Computed values

Calculations on monoclinic Ba2CePaP4 (space group No. 10) with r2SCAN+rVV10 yield a mean atomic volume of 28.6 A^3/atom.